LaLiO₂ (No. 14)
functional: Boltzmann equation in r²SCAN
r2SCAN direction-averaged lattice thermal conductivity κL at 300 K: 2.62 W m-1 K-1

CuInP₄Sn₂ (No. 82), temperature: 300
functional: Boltzmann equation in r²SCAN
r2SCAN direction-averaged lattice thermal conductivity κL at 300 K: 32.3 W m-1 K-1

Ca₂Na₃O₆Ta (No. 70), temperature: 300
functional: Boltzmann equation in r²SCAN
r2SCAN direction-averaged lattice thermal conductivity κL at 300 K: 4.6 W m-1 K-1
smallest eigenvalue of the κL tensor at 300 K (r2SCAN-BTE): 4.41 W m-1 K-1
κL anisotropy (max/min) at 300 K from the r²SCAN phonon BTE: 1.06
mean relative phonon linewidth at 300 K (BTE, r2SCAN): 1.9 %
coherence fraction κC/(κP + κC) at 300 K from r2SCAN BTE calculations: 9 %

Li2Ti2O5 (Ccc2)
functional: Boltzmann equation in r²SCAN
r2SCAN direction-averaged lattice thermal conductivity κL at 300 K: 5.4 W m-1 K-1

ZrPtSi (F-43m), temperature: 300
functional: Boltzmann equation in r²SCAN
r2SCAN direction-averaged lattice thermal conductivity κL at 300 K: 15.2 W m-1 K-1

zircon-type O₄ScV
functional: Boltzmann equation in r²SCAN
r2SCAN direction-averaged lattice thermal conductivity κL at 300 K: 3.92 W m-1 K-1

half-Heusler FeTeTi, temperature: 300
functional: Boltzmann equation in r²SCAN
r2SCAN direction-averaged lattice thermal conductivity κL at 300 K: 25.2 W m-1 K-1
smallest eigenvalue of the κL tensor at 300 K (r2SCAN-BTE): 25.22 W m-1 K-1
κL anisotropy (max/min) at 300 K from the r²SCAN phonon BTE: 1.00
mean relative phonon linewidth at 300 K (BTE, r2SCAN): 0.4 %
coherence fraction κC/(κP + κC) at 300 K from r2SCAN BTE calculations: 0.0 %

O₃SiZn ilmenite
functional: Boltzmann equation in r²SCAN
r2SCAN direction-averaged lattice thermal conductivity κL at 300 K: 12.61 W m-1 K-1

LuSF (P4/nmm), temperature: 300
functional: Boltzmann equation in r²SCAN
r2SCAN direction-averaged lattice thermal conductivity κL at 300 K: 4.63 W m-1 K-1

AlHfF7 (P21), temperature: 300
functional: Boltzmann equation in r²SCAN
r2SCAN direction-averaged lattice thermal conductivity κL at 300 K: 4.8 W m-1 K-1
smallest eigenvalue of the κL tensor at 300 K (r2SCAN-BTE): 4.27 W m-1 K-1
κL anisotropy (max/min) at 300 K from the r²SCAN phonon BTE: 1.28
mean relative phonon linewidth at 300 K (BTE, r2SCAN): 2.1 %
coherence fraction κC/(κP + κC) at 300 K from r2SCAN BTE calculations: 10 %

Cu2GaRhO4 (R-3m), temperature: 300
functional: Boltzmann equation in r²SCAN
r2SCAN direction-averaged lattice thermal conductivity κL at 300 K: 35.4 W m-1 K-1
smallest eigenvalue of the κL tensor at 300 K (r2SCAN-BTE): 27.74 W m-1 K-1
κL anisotropy (max/min) at 300 K from the r²SCAN phonon BTE: 1.83
mean relative phonon linewidth at 300 K (BTE, r2SCAN): 1.2 %
coherence fraction κC/(κP + κC) at 300 K from r2SCAN BTE calculations: 1 %

trigonal F₆Li₂Zr, temperature: 300
functional: Boltzmann equation in r²SCAN
r2SCAN direction-averaged lattice thermal conductivity κL at 300 K: 3.6 W m-1 K-1
smallest eigenvalue of the κL tensor at 300 K (r2SCAN-BTE): 3.33 W m-1 K-1
κL anisotropy (max/min) at 300 K from the r²SCAN phonon BTE: 1.24
mean phonon Γ/ω (r2SCAN, 300 K): 5.0 %
coherence fraction κC/(κP + κC) at 300 K from r2SCAN BTE calculations: 12 %

NaPSn (No. 186)
functional: Boltzmann equation in r²SCAN
r2SCAN direction-averaged lattice thermal conductivity κL at 300 K: 3.77 W m-1 K-1

AlNaSSe (No. 33), temperature: 300
functional: Boltzmann equation in r²SCAN
r2SCAN direction-averaged lattice thermal conductivity κL at 300 K: 1.99 W m-1 K-1
smallest eigenvalue of the κL tensor at 300 K (r2SCAN-BTE): 1.74 W m-1 K-1
κL anisotropy (max/min) at 300 K from the r²SCAN phonon BTE: 1.42
mean relative phonon linewidth at 300 K (BTE, r2SCAN): 3.8 %
coherence fraction κC/(κP + κC) at 300 K from r2SCAN BTE calculations: 11 %

ordered W₀.₅Mo₀.₅N₂ (No. 187), temperature: 300
functional: Boltzmann equation in r²SCAN
r2SCAN direction-averaged lattice thermal conductivity κL at 300 K: 129.8 W m-1 K-1
smallest eigenvalue of the κL tensor at 300 K (r2SCAN-BTE): 96.77 W m-1 K-1
κL anisotropy (max/min) at 300 K from the r²SCAN phonon BTE: 1.51
mean relative phonon linewidth at 300 K (BTE, r2SCAN): 0.2 %
coherence fraction κC/(κP + κC) at 300 K from r2SCAN BTE calculations: 0.0 %

spinel MgRh2O4 (Fd-3m), temperature: 300
functional: Boltzmann equation in r²SCAN
r2SCAN direction-averaged lattice thermal conductivity κL at 300 K: 55.9 W m-1 K-1